crystal, space group, case, functional, remark, result, experimental value
orthorhombic Pd3S, Cmcm, (010)-plane biaxial strain: +1%, MACE-MPA-0 (machine-learned potential), -, V/N 16.2 Å3/atom, -
Co3Pt5, P4/mmm, -, r²SCAN, -, E_form -0.16 eV per atom, -
rhombohedral CdZn5S4Te2, R3, -, Stillinger-Weber (force field), without LO-TO splitting, top zone-centre optical mode 437 cm⁻¹, -
MoReS4, P21/m, -, r2SCAN+D3(BJ), -, avg. NN distance at the S site (3 neighbors) 2.416 Å, -
Si5Ge6C, Pm, at 6 GPa, r2SCAN+SOC, -, density of states N(E) averaged over approximately EF ± 0.4 eV 0.052 states/eV per atom, -
PbGe2Se3, P21/m, -, PET-OMat-S (machine-learned potential), without LO-TO splitting, top zone-centre optical mode 187 cm⁻¹, -
monoclinic V3GaO8, Cm, FM state, GAM, doubtful: it includes the strain energy of another functional's geometry, E_form -1.85 eV per atom, -
Ti7Mo6, R-3m, -0.75% biaxial strain in the (0001) plane, r²SCAN, -, V/N 16.6 Å3/atom, -
tetragonal La2AsPO8, I-4, -1% [100] uniaxial strain, PET-OMAD-S (machine-learned potential), "doubtful: the cells may differ in a second way, such as a distortion that only some of them made, so their differences needn't come from the stated change", ΔE vs. the undeformed cell -2.021 meV/atom; uniaxial stress σ (positive in tension) -1.951 GPa, -
rhombohedral Ca2Cu3Ga, R-3m, -, r²SCAN, -, crystal density 5.314 g/cm³; average nearest-neighbor distance 2.800 Å; unit-cell parameter a 5.343 Å; lattice parameter c 12.91 Å; avg. NN distance at the Cu site (12 neighbors) 2.889 Å, -
tetragonal Zr2PdCu, P4/mmm, +2% [110] uniaxial strain, r²SCAN, -, unit-cell parameter a 3.366 Å; lattice parameter c 6.347 Å; crystal density 8.141 g/cm³; average nearest-neighbor distance 2.828 Å; smallest first-neighbour distance of palladium 2.866 Å; distance from Pd to its farthest first-shell neighbor 3.366 Å, -
triclinic C4H9NO2Se, P-1, -1% [010] uniaxial strain, r2SCAN+D3(BJ), -, ΔE vs. the undeformed cell 0.132 meV/atom; uniaxial stress σ (positive in tension) -0.500 GPa, -
triclinic C14H4Br6N4, P-1, -, PET-MAD-S 1.6+D3(BJ) (machine-learned potential), without LO-TO splitting, top zone-centre optical mode 3193 cm⁻¹, -
cubic Ba2UCrO6, Fm-3m, -, PBEsol, -, V/N 14.0 Å3/atom, -
Fe7Pt, I4/mmm, -, SevenNet-0 (machine-learned potential), -, polycrystalline shear modulus in the Voigt-Reuss-Hill approximation 36.83 GPa; Young's modulus E in the Hill approximation 104.2 GPa; single-crystal elastic constant C11 279.6 GPa; single-crystal elastic constant C12 140.4 GPa; single-crystal elastic constant C13 195.6 GPa; single-crystal elastic constant C33 221.1 GPa, -
tetragonal Pb4BeS4Te, I4/m, -, mBEEF, doubtful: it includes the strain energy of another functional's geometry, E_form -0.38 eV per atom, -
tetragonal MnIr4Ge6, I-42m, using the MnCo4Ge6 cell parameters, HSE06, -, magnetic moment 0.43 Bohr magnetons per atom, -
ZrTiTa2N4, Pmm2, -, PET-OMAD-S (machine-learned potential), -, lowest optical-branch frequency at the BZ center (negative for an imaginary mode) 126.9 cm⁻¹, -
hexagonal YNiIn, P-62m, (10-10)-plane biaxial strain: +2%, WC, -, density of states N(E) averaged over approximately EF ± 0.2 eV 0.822 states/eV per atom, -
tetragonal Zn2GeVAs4, I-42m, -, MACE-MPA-0 (machine-learned potential), not the ground state, single-crystal elastic constant C44 21.54 GPa; ν_VRH 0.352; longitudinal sound velocity vl (polycrystalline) 4.137 km/s; shear sound speed (polycrystalline) 1.976 km/s; elastic Debye temperature θD 231.6 K, -
tetragonal Sc5Fe4Ga, P4/mmm, -, PBEsol, -, theoretical bandgap energy 0.00 eV, -
B1 GaN, -, (110)-plane biaxial strain: -0.75%, HSE06, -, theoretical bandgap energy 1.95 eV, "unstrained GaN (hexagonal): band gap = 3.51 eV (direct, extrapolated to 0 K)"
monoclinic Rh2Au4In7Sn, Pm, -, HSE06, -, E_form -0.28 eV per atom, -
rhombohedral Pd4AgCuAl2, R-3m, -, EAM (force field), -, V/N 15.4 Å3/atom, -